Simulation summary

Crystal & Functional & Remark & Adsorption energy from the free atom (negative if bound) [eV] \\
\hline
a single W adatom on two layers of pseudomorphic Ir on Rh(111) & r2SCAN+rVV10 & this method missed its lab check on metal adatoms; the program warned about an electronic state; the slab's magnetism may be an artefact; the added element's arrangement is assumed & -6.671 \\
single Al adatom on Al(111) at +3% biaxial strain & RPBE & the same calculation in r2SCAN+rVV10 missed its lab check on metal adatoms & -2.664 \\
lone Mn adatom on biaxially stretched single-layer WS$_{2}$ (1.5% tensile strain) & HSE06+D3(BJ)//r2SCAN+rVV10 & the same calculation in r2SCAN+rVV10 missed its lab check on metal adatoms; functionals disagree on its spin & -0.554 \\
individual Zr atom on the (111) surface of Pt & RPBE & the same calculation in r2SCAN+rVV10 missed its lab check on metal adatoms & -7.438 \\
lone Pb atom adsorbed on H-covered Si(100)-2×1 (two H per dimer, one on each Si atom) & PBEsol & the same calculation in r2SCAN+rVV10 missed its lab check on metal adatoms & -2.066 \\
single Co adatom on the Ru(0001) surface alloy with 25 at.% Sb in the outermost layer & r2SCAN+rVV10 & this method missed its lab check on metal adatoms; the slab's magnetism may be an artefact; the added element's arrangement is assumed & -3.466 \\
a single B adatom on Fe(100) & r2SCAN+rVV10 & not checked against measurements & -6.688 \\
a single Ti adatom on Ag(111) under 1.5% of biaxial tension & r2SCAN+rVV10 & this method missed its lab check on metal adatoms & -2.560 \\
adsorbed Al monomer on compressively strained W(110) (3%, biaxial) & RPBE & the same calculation in r2SCAN+rVV10 missed its lab check on metal adatoms & -3.450 \\
adsorbed Al monomer on compressively strained Cu(110) (3%, biaxial) & PBEsol & the same calculation in r2SCAN+rVV10 missed its lab check on metal adatoms; the adatom is metastable, as it's lower once it enters or rearranges the surface & -4.230 \\
individual H atom on the (110) surface of Nb & r2SCAN+rVV10 & not checked against measurements & -3.378 \\
a single Zn adatom on monolayer WSe2 & HSE06+D3(BJ)//r2SCAN+rVV10 & the same calculation in r2SCAN+rVV10 missed its lab check on metal adatoms & -0.428 \\